Simulation summary

Crystal & Space group & System & Theory & Result \\
\hline
MoAlB MAB phase & - & C at the B position (CB), 1 out of 10 & r²SCAN & substitution energy E_sub 2.62 eV \\
CdHgTe2(11-20) surface & R3m & 6.9-Å-thick slab & PBEsol & computed band gap 1.03 eV \\